We ran HSE06 hybrid DFT on Al on In's site with added H near the interface of amorphous HfO2 on amorphous In3GaZn2O8 (6.9 Å into the amorphous In3GaZn2O8 from interface 1) (remark: one site in one model; shallow levels aren't counted) and found that its stable charge state across the a-In3GaZn2O8 band gap is 1 e.
We ran optB88-vdW//rev-vdW-DF2 on the reaction Ru(acac)3(g) + 3/2 CH3CH(CH3)OH(g) → Ru(s) + 3/2 CH3C(CH3)O(g) + 6 C2H4(g) + 3 CO2(g) (acac: acetylacetonate) (remark: this method missed its lab check, putting depositions too far uphill) and found that its electronic energy change of the reaction, ΔE is 4.13 eV, its Gibbs free energy of reaction at 200 °C and 1 bar partial pressure of each gas is -2.55 eV, its Gibbs free energy of reaction at 300 °C and 1 bar partial pressure of each gas is -3.81 eV and its Gibbs free energy of reaction at 400 °C and 1 bar partial pressure of each gas is -5.05 eV.
We ran PBEsol on rescaled r2SCAN geometries (VASP) on interstitial H at the double Shockley stacking fault (6,2) on (0001) in SiC (P63mc) (4H polytype, Zhdanov numbers counted towards the Si face, charge +1) (remark: not checked against measurements; a relaxation didn't converge; uncertain by about 0.01 eV from the potential step across the fault) and found that its energy of segregation from the guest's lower-energy side of the polar fault to its preferred site within or next to the fault (negative when bound) is 0.017 eV.
When a Cu_{i} center in low quartz (SiO2) (total magnetization (μB): 1 for q = +2, 0 for q = +1, metastable minimum for q = +1) is calculated with HISS (remark: one vibration describes it poorly; such barriers missed their lab check, and real ones can be far lower), the classical thermal barrier for hole capture from the 1D configuration-coordinate model, starting charge state +1 is 0.25 eV and the Marcus-theory energy barrier to hole capture, initial charge +1 is 0.07 eV.